First-principles data

OFR2 predicts that the neutral calcium vacancy (site 1 of 3) in ordered Sr0.25Ca0.75Mg in No. 123 (32-site supercell) has a density of states within about 0.4 eV of the Fermi level of 0.877 states/eV per atom.
HSE06 predicts that mercury at the aluminum position (site 4 of 6) in Ru2NiAgAl6 in No. 5 (1/18 substitution) has a density of states within about 0.4 eV of the Fermi level of 0.178 states/eV per atom.
r²SCAN+SOC gives HfZr2Ga2 in No. 127 a density of states within about 0.4 eV of the Fermi level of 0.968 states/eV per atom.
r²SCAN gives lithium at the platinum position (next to 11 Pt and 1 Ti) in TiPt8 in No. 139 (12.5% Li doping) a density of states within about 0.4 eV of the Fermi level of 0.625 states/eV per atom.
optB88-vdW gives a neutral Ru vacancy (5-fold site) in LaRu2Sb2 in P4/nmm (30-atom cell) a density of states within about 0.4 eV of the Fermi level of 0.643 states/eV per atom.
r²SCAN predicts that a neutral manganese-on-yttrium antisite (site 4 of 4) in Y4MnGe8 in No. 25 (26-site supercell) has a density of states within about 0.4 eV of the Fermi level of 0.393 states/eV per atom, a spin polarisation near the Fermi level of -15.47 %, a net spin moment of the cell of 12.19 μB and a largest spin moment on one atom of 4.503 μB.
HSE06 gives selenium at the boron position (6-fold site) in Ru2B3 in No. 194 (1/24 substitution) a density of states within about 0.4 eV of the Fermi level of 0.162 states/eV per atom.
HSE06 gives selenium at the oxygen position in modified-fluorite RuO2 (1/32 substitution) a density of states within about 0.4 eV of the Fermi level of 0.280 states/eV per atom.